a-In-Zn-O (cation ratio In:Zn = 1:1), O atom (bonded to 4 In at 2.08 to 2.33 Å), no defects, quench #4 by LAK on r2SCAN geometries (remark: such values missed their lab check; a learned potential made the glass) → ¹⁷O QCC (C_Q) -2.03 MHz
wurtzite Al0.75Sc0.25N with silicon substituted on 6.25% of cation sites and a compensating cation-vacancy concentration of 2.08% of cation sites, (0001) film, equibiaxial strain +3%, one SQS realization (Al32Sc12Si3N48), single polarization domain by r2SCAN+rVV10 → clamped-ion elastic stiffness constant c33 358 GPa
gas-phase dissociation AuMe3(PMe3) → AuMe3 + PMe3 by ωB97M-V//ωB97X-D3(BJ) (remark: not checked against measurements) → bond dissociation energy D_0 1.85 eV
amorphous InGaZnO4 of low density (5.53 g/cm³), O atom (bonded to 2 Ga at 1.76 to 1.79 Å), defect-free, quenched sample 5 by LAK on r2SCAN geometries (remark: such values missed their lab check; a learned potential made the glass) → ¹⁷O QCC (C_Q) -6.12 MHz
NbB2 (space group P6/mmm), Ru on B's site by DFT-r2SCAN (remark: not checked against measurements; the ideal crystal is unstable in this method) → heat of solution of ruthenium (references: bulk Ru and bulk B) 2.59 eV
amorphous In-Ga-Zn oxide (In:Ga:Zn = 3:1:2), Zn atom (bonded to 4 O; 2.95 Å from the defect) at an O vacancy holding two H (charge 0; as two H on metals; the missing O was bonded to 2 In and 1 Ga; nearest metals In at 1.8 Å, Ga at 2.1 Å, In at 2.4 Å, Ga at 3.1 Å and Zn at 3.4 Å) by HSE06 on r2SCAN geometries (remark: such values missed their lab check; a learned potential made the glass; includes a lasting rearrangement of the glass) → C_Q (e²qQ/h) of ⁶⁷Zn 27.6 MHz
Σ55 (9-52)[11-2] symmetric tilt grain boundary in bcc W by LAK + Landauer transport (remark: the same calculation in r2SCAN missed its lab check) → area-normalized resistance 1.86 fΩ m², mean reflection coefficient for electrons 57.7 %, areal Landauer conductance 0.3111 ×10¹⁵ S/m²
α-aluminum trifluoride (space group R-3c), tungsten-for-aluminum substitution by DFT-HSE06 → nearest-neighbor W-F distance (charge state 0) 2.01 Å, displacement of W from the lattice site in charge state 0 0.01 Å, nearest-neighbor W-F distance (charge state -2) 1.94 Å, displacement of W from the lattice site in charge state -2 0.84 Å
4H-SiC (space group P63mc), interstitial B, net spin 1 μB at charge +2 and 0 μB at charge +1 by HISS (remark: such barriers missed their lab check, and real ones can be far lower) → ΔE_b for hole capture, q = +1 (classical, from potential energy curves along the configuration coordinate) 0.53 eV, hole capture barrier from Marcus theory (initial charge state +1) 0.63 eV
wurtzite GaN (space group P63mc), Sn on Ga's site next to a vacancy of Ga, charge -1, spin 1/2, about C1 symmetry, nucleus: Ga with 4 N at 1.95 Å, 3.48 Å from the atom with the most spin by DD-PBE0 on HSE06 geometries (remark: the isotropic part lacks core polarization) → ⁶⁹Ga isotropic hyperfine coupling -7.53 MHz, ⁶⁹Ga anisotropic hyperfine parameter b (A∥ = a + 2b) 0.46 MHz
the gas-phase dissociative electron attachment e⁻ + Mo(CO)(PF3) → Mo(CO)⁻ + PF3 by B2GP-PLYP-D3(BJ)//ωB97X-D3(BJ) (remark: not checked against measurements; a ground state's spin is unsure) → 0 K thermochemical threshold energy 1.17 eV
clean (-111) face of HfO2 in the monoclinic phase, C atom (in C9H24HfN3; bonded to 3 H and N; C-N 1.46 Å) of the adsorbed product of the step Hf(NEtMe)4 → Hf(NEtMe)3* + NEtMe*, adsorption density 0.76 nm⁻² by r2SCAN+rVV10 (remark: the product may have lower forms) → minimum C–H bond length 1.09 Å, longest C–H bond length 1.10 Å, height z (z = 0 at the top heavy atom of the adsorbate-free surface) 3.1 Å
aqueous conversion of [Bi(H3SiO4)(H2O)7]²⁺ (dodecahedral, singlet, ligand bound by 1 O, protonated at O ×3) to [Bi(H3SiO4)(H2O)5]²⁺ (pentagonal pyramidal, singlet, ligand bound by 1 O, protonated at O ×3), balanced by liquid water; ligand, in any protonation state: silicate by r2SCAN-D4/SMD//B3LYP-D4 with no outer waters (remark: not checked against measurements) → ΔG⦵ at 25 °C -0.9 kJ/mol
bare amorphous Al2O3, reaction AlCl3(py)2* + 3 H* (on O) → Al vacancy holding 3 H + AlCl3(py)2(g) (py = pyridine) at a top Al atom (originally bonded to 3 O), 1.11 nm² cell by r2SCAN+rVV10 (remark: not checked against measurements; a state may be metastable; crowded by its periodic images; one patch of a glass that a learned potential made) → energy cost of releasing the etch product from the surface into the gas phase 2.37 eV
Ru(CH3NC(CH3)NCH2) adsorbed on Ru(10-11) by RPBE//rev-vdW-DF2 (remark: the same calculation in rev-vdW-DF2 missed its lab check) → formation energy w.r.t. Ru(s) + CH4(g) + NH3(g) + H2(g) 5.58 eV
CoSi2(111) without adsorbates, its outer trilayer consisting of one Co plane between two Si planes, surface Si atom (bonded to 3 Co and 2 Si, and to N of the adsorbate; level with the adsorbate-free surface's top heavy atom; one of 3 alike) beside intact adsorbed Ti(NMe2)4, adsorption density 0.91 nm⁻² by r2SCAN ΔSCF on r2SCAN+rVV10 geometries (remark: its lab check passed, but had no case like this) → Si 2p3/2 BE (vs. E_F, one-point calibration to experiment) 99.39 eV, Si 2p3/2 core-level shift with respect to the substrate line 0.00 eV, initial-state contribution to the Si 2p3/2 core-level shift relative to the substrate peak -0.03 eV, final-state relaxation term in BE(Si 2p3/2) − BE(substrate Si 2p3/2) 0.03 eV
cleavage of the Si–Si bond in the Si cluster model SiH(SiH3)2-SiH3 by HCl in water, 3 extra explicit H2O, [preassociated etchant] = 1 M, direct route, no adduct by DLPNO-CCSD(T)/CBS//B3LYP-D4 plus ωB97M-V/SMD solvation (remark: this method missed its lab check) → G(reactant complex) − G(separated reactants) at 25 °C 31.2 kJ/mol, Gibbs energy of the transition state relative to the separated reactants (Si-Cl forms, Si-Si breaks and H transfer, 25 °C) 148.7 kJ/mol, Gibbs free energy change from the separated reactants to the product complex at 25 °C -15.0 kJ/mol
interstitially incorporated Li in amorphous Nb2O5, q = +1 e, averaged over the simulation cells by HSE06 on r2SCAN geometries (remark: not checked against measurements; a learned potential made the glass) → ΔE‡ for 10 Å migration from the lowest-energy site 0.82 eV
gaseous Si(iBu)F3, name: trifluoro(isobutyl)silane by ωB97M-V//ωB97X-D3(BJ) (remark: the ion is at best metastable) → Si 3p contribution to the orbital occupied by the extra electron at the optimized anion geometry 43 %, Si 3s contribution to the orbital occupied by the extra electron at the optimized anion geometry 24 %, F 2p contribution to the orbital occupied by the extra electron at the optimized anion geometry 17 %, contribution from outside the free atoms' occupied shells to the extra electron's orbital in the optimised anion 9 %, RMS radius of the excess-electron orbital in the relaxed anion 1.9 Å
alpha-quartz silicon dioxide, antimony-for-silicon substitution, lowest-energy configuration for each charge state by DFT-r2SCAN (remark: not checked against measurements) → relaxation volume ΔV_rel of the +1 charge state, Fermi energy at the valence band edge 3.7 Å3, trace of the relaxation volume tensor for q = +1, E_F at the CBM 18.7 Å3, strain derivative of the defect formation energy, dE_f/dε, for biaxial tension in the (001) plane, q = +1, E_F at the VBM -3 meV/%, dE_f/dε for uniaxial stress ∥ [100] (ε > 0 in tension, q = +1, E_F = E_VBM, min. over orientations) -12 meV/%, max ∂E_form/∂ε for [100] uniaxial stress, tension positive, maximum taken over orientations, charge state q = +1, ε_F = VBM 20 meV/%
Ta at the Σ5 (210)[001] symmetric tilt grain boundary in bcc Mo, one solute atom per 0.89 nm² by DFT-PBEsol (remark: only its sign in r2SCAN was checked against measurements) → Rice-Wang change in cleavage work per impurity atom (negative when embrittling), impurity left in place on cleavage 0.13 eV
CH3C(N)NC(CH2)O(a) → CH3C(N)NCCH2(a) + O(a) on the Cu(111) facet by harmonic transition-state theory on RPBE//rev-vdW-DF2 → log10(k_1/s⁻¹), forward step, T = 200 °C -1.9, log10(k_1/s⁻¹), forward step, T = 300 °C 0.8, log10(k_1/s⁻¹), forward step, T = 400 °C 2.7, log10 of the reverse reaction rate per site in s⁻¹ at unit coverages and 300 °C 9.6
wurtzite GaN doped with 25% Y on the cation sites, fully relaxed, one Ga36Y12N48 SQS, uniform switching through the layered hexagonal (P6_3/mmc) structure by DFT-PBEsol (remark: not checked against measurements) → polarization switching barrier 283.6 meV per formula unit, energy difference between the reversed and initial states at fixed dopant positions 8.7 meV per formula unit
SiHN(CH3)2* → N(CH3)2* + SiH* on Si-terminated NbSi2(10-12) by harmonic transition-state theory on RPBE//rev-vdW-DF2 (remark: the barrier may be too low, as DFT didn't follow the whole path) → log10(k_1/s⁻¹), forward step, T = 200 °C 10.6, log10(k_1/s⁻¹), forward step, T = 300 °C 11.0, log10(k_1/s⁻¹), forward step, T = 400 °C 11.3, log10 of the reverse reaction rate per site in s⁻¹ at unit coverages and 300 °C 7.7